Calculated properties

Q: What does transition-state theory on rev-vdW-DF2//r²SCAN+rVV10 give for the reaction Mo(C6H6)2 → C12H11Mo* + H* (by C-H scission) at a full inhibitor layer of butanethiol (bound by BuSH → C4H9S* + ½ H2; 6.1 per nm²) on clean W(110) surface (1.48 nm² supercell, gas pressure 10 Pa) (remark: not checked against measurements; a structure isn't fully relaxed; from a constrained structure, not a true saddle; the final products' energy is unknown; the inhibitors move aside, over an unknown barrier; with estimated vibrations)?
A: The base-10 logarithm of the per-site net rate in s⁻¹ at 150 °C, assuming no competing reactions is -73.9, the base-10 logarithm of the per-site net rate in s⁻¹ at 250 °C, assuming no competing reactions is -59.9 and the base-10 logarithm of the per-site net rate in s⁻¹ at 350 °C, assuming no competing reactions is -50.3.

Q: What does transition-state theory on r²SCAN+rVV10 give for the reaction N-H* + MoCl5 → N-MoCl4* + HCl on NH2/H-terminated Si(100)-(2×1) (one of each per dimer, all NH2 on the same side of the dimer row) (1.18 nm² supercell, gas pressure 10 Pa) (remark: this method missed its lab check on sticking probabilities; a higher saddle may lie on the way; includes a rearrangement of the surface; other bonds change too; the adsorbed by-product has given its proton to another atom; the adsorbed molecule has a nearly broken bond; the saddle covers only part of the step; the saddle may be that of another motion)?
A: The base-10 logarithm of the per-site net rate in s⁻¹ at 150 °C, assuming no competing reactions is -1.6, the base-10 logarithm of the per-site net rate in s⁻¹ at 250 °C, assuming no competing reactions is 1.8, the base-10 logarithm of the per-site net rate in s⁻¹ at 350 °C, assuming no competing reactions is 3.7 and the base-10 logarithm of the per-site net rate in s⁻¹ at 450 °C, assuming no competing reactions is 4.0.

Task: estimate the transition-state theory on r²SCAN+rVV10 result for the reaction Mo(CO)6 → Mo(CO)5* + CO* at a full inhibitor layer of bis(dimethylamino)dimethylsilane (bound by SiMe2(NMe2)2 → SiC4H12N* + C2H6N*; 1.1 per nm²) on clean (100) surface of TiN (1.78 nm² supercell, gas pressure 10 Pa) (remark: not checked against measurements; no saddle was found; the product can fall back, so it assumes a further step that takes 1 s; the products lie above the transition state; with estimated vibrations).
Answer: base-10 logarithm of the per-site net rate in s⁻¹ at 150 °C, assuming no competing reactions -11.3, base-10 logarithm of the per-site net rate in s⁻¹ at 250 °C, assuming no competing reactions -12.2 and base-10 logarithm of the per-site net rate in s⁻¹ at 350 °C, assuming no competing reactions -12.7

Task: estimate the transition-state theory on optB88-vdW//r²SCAN+rVV10 result for the reaction C4H9S* → C4H8 + SH* at a full inhibitor layer of butanethiol (bound by BuSH → C4H9S* + ½ H2; 5.6 per nm²) on clean Cu(110) surface (simulation cell cross-section 1.08 nm²) (remark: r2SCAN+rVV10 missed its lab check on layers' densities and losses; a surface atom is also pulled from its site; other bonds change too; with estimated vibrations).
Answer: base-10 logarithm of the per-site net rate in s⁻¹ at 150 °C, assuming no competing reactions -5.3, base-10 logarithm of the per-site net rate in s⁻¹ at 250 °C, assuming no competing reactions -1.7, base-10 logarithm of the per-site net rate in s⁻¹ at 350 °C, assuming no competing reactions 0.7 and base-10 logarithm of the per-site net rate in s⁻¹ at 450 °C, assuming no competing reactions 2.5

Task: estimate the transition-state theory on optB88-vdW//r²SCAN+rVV10 result for the reaction O-H* + MoCl5 → O-MoCl4* + HCl at a full inhibitor layer of (dimethylamino)dimethyl(3,3,3-trifluoropropyl)silane (bound by SiMe2(C2H4CF3)(NMe2) + H* → SiC5H10F3* + C2H7N; 2.1 per nm²), less one molecule per cell, on amorphous SiO2 with 4.1 OH per 100 Å² of surface (1.45 nm² supercell, gas pressure 10 Pa) (remark: not checked against measurements; one patch of a glass that a learned potential made; the slab has a lower form; with estimated vibrations).
Answer: base-10 logarithm of the per-site net rate in s⁻¹ at 250 °C, assuming no competing reactions 1.5, base-10 logarithm of the per-site net rate in s⁻¹ at 400 °C, assuming no competing reactions 1.0 and base-10 logarithm of the per-site net rate in s⁻¹ at 550 °C, assuming no competing reactions 0.7

Task: estimate the transition-state theory on optB88-vdW//r²SCAN+rVV10 result for the reaction Hf(NMe2)4 → Hf(NMe2)3* + NMe2* (Hf(NMe2)4 = tetrakis(dimethylamido)hafnium) at a full inhibitor layer of aniline (bound by aniline + OH* → C6H6N* + H2O; 4.6 per nm²) on OH-terminated monoclinic HfO2(-111) (2.3 terminal and 2.3 bridging OH nm⁻²) (1.31 nm² supercell, gas pressure 10 Pa) (remark: not checked against measurements; from a constrained structure, not a true saddle; the final products' energy is unknown; the inhibitors move aside, over an unknown barrier; with estimated vibrations).
Answer: base-10 logarithm of the per-site net rate in s⁻¹ at 150 °C, assuming no competing reactions -146.8, base-10 logarithm of the per-site net rate in s⁻¹ at 250 °C, assuming no competing reactions -120.4 and base-10 logarithm of the per-site net rate in s⁻¹ at 350 °C, assuming no competing reactions -102.5

Task: estimate the transition-state theory on r²SCAN+rVV10 result for the reaction Hf(MeCp)2Me(OMe) → Hf(MeCp)2(OMe)* + Me* (Hf(MeCp)2Me(OMe) = methoxo(methyl)bis(methylcyclopentadienyl)hafnium) on Ru(0001)-(2×2)-O (0.25 ML, hcp sites) (1.01 nm² supercell, gas pressure 10 Pa) (remark: this method missed its lab check on sticking probabilities; a lower path may exist; crowded by its periodic images; the product can fall back, so it assumes a further step that takes 1 s).
Answer: base-10 logarithm of the per-site net rate in s⁻¹ at 150 °C, assuming no competing reactions 4.1, base-10 logarithm of the per-site net rate in s⁻¹ at 250 °C, assuming no competing reactions 4.1, base-10 logarithm of the per-site net rate in s⁻¹ at 350 °C, assuming no competing reactions 4.0 and base-10 logarithm of the per-site net rate in s⁻¹ at 450 °C, assuming no competing reactions 3.5

Q: What does transition-state theory on optB88-vdW//r²SCAN+rVV10 give for the reaction WCl5 → WCl* + Cl* + Cl* + Cl* + Cl* on clean Mo(110) surface (1.12 nm² supercell, gas pressure 10 Pa) (remark: r2SCAN+rVV10 missed its lab check on sticking probabilities; an upper limit; no saddle was found)?
A: The base-10 logarithm of the per-site net rate in s⁻¹ at 150 °C, assuming no competing reactions is 4.1, the base-10 logarithm of the per-site net rate in s⁻¹ at 250 °C, assuming no competing reactions is 4.1, the base-10 logarithm of the per-site net rate in s⁻¹ at 350 °C, assuming no competing reactions is 4.0 and the base-10 logarithm of the per-site net rate in s⁻¹ at 450 °C, assuming no competing reactions is 4.0.

Task: estimate the transition-state theory on r²SCAN+rVV10 result for the reaction O-H* + Hf(MeCp)2Me(OMe) → O-Hf(MeCp)2Me* + MeOH (Hf(MeCp)2Me(OMe) = methoxo(methyl)bis(methylcyclopentadienyl)hafnium) on SiC (4H polytype, (0001) surface, one OH bound to each top Si) (0.98 nm² supercell, gas pressure 10 Pa) (remark: this method missed its lab check on sticking probabilities; on the hexagonally stacked one of this polytype's two terraces; with estimated vibrations).
Answer: base-10 logarithm of the per-site net rate in s⁻¹ at 150 °C, assuming no competing reactions -15.4, base-10 logarithm of the per-site net rate in s⁻¹ at 250 °C, assuming no competing reactions -13.3, base-10 logarithm of the per-site net rate in s⁻¹ at 350 °C, assuming no competing reactions -11.9 and base-10 logarithm of the per-site net rate in s⁻¹ at 450 °C, assuming no competing reactions -10.8

Task: estimate the transition-state theory on optB88-vdW//r²SCAN+rVV10 result for the reaction Hf(MeCp)2Me2 → Hf(MeCp)Me2* + MeCp* (Hf(MeCp)2Me2 = dimethylbis(methylcyclopentadienyl)hafnium) on clean Co(0001) surface (1.47 nm² supercell, gas pressure 10 Pa) (remark: r2SCAN+rVV10 missed its lab check on sticking probabilities; crowded by its periodic images; from a constrained structure, not a true saddle; with estimated vibrations).
Answer: base-10 logarithm of the per-site net rate in s⁻¹ at 150 °C, assuming no competing reactions -1.3, base-10 logarithm of the per-site net rate in s⁻¹ at 250 °C, assuming no competing reactions -1.6, base-10 logarithm of the per-site net rate in s⁻¹ at 350 °C, assuming no competing reactions -1.7 and base-10 logarithm of the per-site net rate in s⁻¹ at 450 °C, assuming no competing reactions -1.8

Q: What does transition-state theory on r²SCAN+rVV10 give for the reaction Ge-H* + SiCl4 → Ge-Cl* + SiHCl3 on Si0.5Ge0.5(100)-(2×1), with one H on each dimer atom (1.22 nm² cell, gas at 10 Pa) (remark: this method missed its lab check on sticking probabilities; one random arrangement of the alloy)?
A: The base-10 logarithm of the per-site net rate in s⁻¹ at 150 °C, assuming no competing reactions is -15.1, the base-10 logarithm of the per-site net rate in s⁻¹ at 250 °C, assuming no competing reactions is -12.2, the base-10 logarithm of the per-site net rate in s⁻¹ at 350 °C, assuming no competing reactions is -10.1 and the base-10 logarithm of the per-site net rate in s⁻¹ at 450 °C, assuming no competing reactions is -8.6.

Q: What does transition-state theory on HSE06-D3(BJ)//r²SCAN+rVV10 give for the reaction O-[C3H9Si]* + TiCl4 → O-TiCl3* + [C3H9Si]Cl at a full inhibitor layer of (dimethylamino)trimethylsilane (bound by SiMe3(NMe2) + H* → SiC3H9* + C2H7N; 3.4 per nm²) on amorphous TiO2 with 4.1 OH per 100 Å² of surface (1.46 nm² supercell, gas pressure 10 Pa) (remark: not checked against measurements; one patch of a glass that a learned potential made; with estimated vibrations)?
A: The base-10 logarithm of the per-site net rate in s⁻¹ at 150 °C, assuming no competing reactions is -4.2, the base-10 logarithm of the per-site net rate in s⁻¹ at 250 °C, assuming no competing reactions is -2.9 and the base-10 logarithm of the per-site net rate in s⁻¹ at 350 °C, assuming no competing reactions is -2.6.

Q: What does transition-state theory on HSE06-D3(BJ)//r²SCAN+rVV10 give for the reaction [C6H5N]H* + Zr(NMe2)4 → [C6H5N]Zr(NMe2)3* + HNMe2 (Zr(NMe2)4 = tetrakis(dimethylamido)zirconium) at a full inhibitor layer of aniline (bound by aniline + OH* → C6H6N* + H2O; 2.3 per nm²), less one molecule per cell, on hydroxylated ZrO2(-111) in the monoclinic phase, with 4.5 bridging OH/nm² (1.33 nm² supercell, gas pressure 10 Pa) (remark: not checked against measurements; with estimated vibrations)?
A: The base-10 logarithm of the per-site net rate in s⁻¹ at 150 °C, assuming no competing reactions is -1.6, the base-10 logarithm of the per-site net rate in s⁻¹ at 250 °C, assuming no competing reactions is 1.0 and the base-10 logarithm of the per-site net rate in s⁻¹ at 350 °C, assuming no competing reactions is -0.1.

Q: What does transition-state theory on HSE06-D3(BJ)//r²SCAN+rVV10 give for the reaction F* + HfCl4 → Cl* + HfFCl3 on amorphous Al2O3 with 7.2 F per nm² (1.11 nm² cell, gas at 10 Pa) (remark: r2SCAN+rVV10 missed its lab check on sticking probabilities; a higher saddle may lie on the way; a lower path may exist; includes a rearrangement of the surface; one patch of a glass that a learned potential made; other bonds change too; the product can fall back, so it assumes a further step that takes 1 s; the saddle may be that of another motion; the slab has a lower form)?
A: The base-10 logarithm of the per-site net rate in s⁻¹ at 150 °C, assuming no competing reactions is 0.8 and the base-10 logarithm of the per-site net rate in s⁻¹ at 450 °C, assuming no competing reactions is 3.9.

Task: estimate the transition-state theory on r²SCAN+rVV10 result for the reaction Ru(EtCp)* + H2 → RuH* + EtCpH on amorphous WO3 with 4.1 OH per nm² (a model of tungsten's native oxide), carrying the product of O-H* + Ru(EtCp)(NC4H4) → O-Ru(EtCp)* + pyrrole (1.46 nm² supercell, gas pressure 10 Pa) (remark: not checked against measurements; a lower path may exist; a structure isn't fully relaxed; includes a rearrangement of the surface; one patch of a glass that a learned potential made; the product can fall back, so it assumes a further step that takes 1 s; the reference surface relaxed to a lower form; with estimated vibrations).
Answer: base-10 logarithm of the per-site net rate in s⁻¹ at 150 °C, assuming no competing reactions -15.8, base-10 logarithm of the per-site net rate in s⁻¹ at 250 °C, assuming no competing reactions -14.9, base-10 logarithm of the per-site net rate in s⁻¹ at 350 °C, assuming no competing reactions -14.4 and base-10 logarithm of the per-site net rate in s⁻¹ at 450 °C, assuming no competing reactions -14.0

Task: estimate the transition-state theory on r²SCAN+rVV10 result for the reaction Ru(tmm)(CO)3 → C7H5O3Ru* + H* (by C-H scission; Ru(tmm)(CO)3 = tricarbonyl(trimethylenemethane)ruthenium) at a full inhibitor layer of butylphosphonic acid (bound by BuPO3H2 → PC4H10O3* + ½ H2; 4.8 per nm²), less one molecule per cell, on clean Pt(111) surface (1.67 nm² supercell, gas pressure 10 Pa) (remark: not checked against measurements; an unconfirmed saddle; the reference layer relaxed to a lower form; with estimated vibrations).
Answer: base-10 logarithm of the per-site net rate in s⁻¹ at 150 °C, assuming no competing reactions -6.6, base-10 logarithm of the per-site net rate in s⁻¹ at 250 °C, assuming no competing reactions -5.7 and base-10 logarithm of the per-site net rate in s⁻¹ at 350 °C, assuming no competing reactions -5.1

Q: What does transition-state theory on rev-vdW-DF2//r²SCAN+rVV10 give for the reaction Ru(EtCp)(dmpd) → RuC14H20* (in which its Ru-C bond parts; Ru(EtCp)(dmpd) = (2,4-dimethylpentadienyl)(ethylcyclopentadienyl)ruthenium) on amorphous MoO3 with an OH density of 4.1 nm⁻², as a model of native Mo oxide (1.46 nm² supercell, gas pressure 10 Pa) (remark: this method missed its lab check on sticking probabilities; a spin crossing wasn't calculated; an approximate top, which may be no true saddle; an electron probably moves on adsorption; its electronic state is in doubt; one patch of a glass that a learned potential made; the adsorbed molecule is an ion; the path was followed in a higher electronic state; the product can fall back, so it assumes a further step that takes 1 s; with estimated vibrations)?
A: The base-10 logarithm of the per-site net rate in s⁻¹ at 150 °C, assuming no competing reactions is 0.3, the base-10 logarithm of the per-site net rate in s⁻¹ at 250 °C, assuming no competing reactions is -1.9, the base-10 logarithm of the per-site net rate in s⁻¹ at 350 °C, assuming no competing reactions is -3.9 and the base-10 logarithm of the per-site net rate in s⁻¹ at 450 °C, assuming no competing reactions is -5.3.

Task: estimate the transition-state theory on r²SCAN+rVV10 result for the reaction MoCl5 → MoCl4* + Cl* on hydroxylated (0001) surface of hexagonal La2O3 with 10.0 OH groups per nm² (1.20 nm² supercell, gas pressure 10 Pa) (remark: this method missed its lab check on sticking probabilities; a higher saddle may lie on the way; a lower path may exist; includes a rearrangement of the surface; other bonds change too; the product can fall back, so it assumes a further step that takes 1 s; the slab has a lower form; the surface has many forms, and lower ones may exist).
Answer: base-10 logarithm of the per-site net rate in s⁻¹ at 150 °C, assuming no competing reactions 0.1, base-10 logarithm of the per-site net rate in s⁻¹ at 250 °C, assuming no competing reactions 0.3, base-10 logarithm of the per-site net rate in s⁻¹ at 350 °C, assuming no competing reactions 0.4 and base-10 logarithm of the per-site net rate in s⁻¹ at 450 °C, assuming no competing reactions 0.5

Q: What does transition-state theory on rev-vdW-DF2//r²SCAN+rVV10 give for the reaction O-H* + RuCpEt(CO)2 → O-Ru(C5H5)(CO)2* + C2H6 (RuCpEt(CO)2 = dicarbonyl(cyclopentadienyl)(ethyl)ruthenium) on wurtzite-type CoO(0001) surface with a bridging OH coverage of 5.7 nm⁻² (model of the native oxide of Co) (1.40 nm² supercell, gas pressure 10 Pa) (remark: this method missed its lab check on sticking probabilities; this method nearly closes the oxide's gap; with estimated vibrations)?
A: The base-10 logarithm of the per-site net rate in s⁻¹ at 150 °C, assuming no competing reactions is -15.0, the base-10 logarithm of the per-site net rate in s⁻¹ at 250 °C, assuming no competing reactions is -12.5, the base-10 logarithm of the per-site net rate in s⁻¹ at 350 °C, assuming no competing reactions is -10.8 and the base-10 logarithm of the per-site net rate in s⁻¹ at 450 °C, assuming no competing reactions is -9.6.

Task: estimate the transition-state theory on optB88-vdW//r²SCAN+rVV10 result for the reaction [C4H9S]* + Ru(EtCp)2 → EtCp* + [C4H9S]Ru(EtCp) (Ru(EtCp)2 = bis(ethylcyclopentadienyl)ruthenium) at a full inhibitor layer of butanethiol (bound by BuSH → C4H9S* + ½ H2; 7.0 per nm²), less one molecule per cell, on bare Rh(111) (0.99 nm² cell, gas at 10 Pa) (remark: not checked against measurements; an inhibitor lifts off the surface, over an unknown barrier; from a constrained structure, not a true saddle; its electronic state is in doubt; r2SCAN+rVV10's magnetism here may be an artefact; the final products' energy is unknown; the reference layer relaxed to a lower form; with estimated vibrations).
Answer: base-10 logarithm of the per-site net rate in s⁻¹ at 150 °C, assuming no competing reactions -75.4, base-10 logarithm of the per-site net rate in s⁻¹ at 250 °C, assuming no competing reactions -61.3 and base-10 logarithm of the per-site net rate in s⁻¹ at 350 °C, assuming no competing reactions -51.6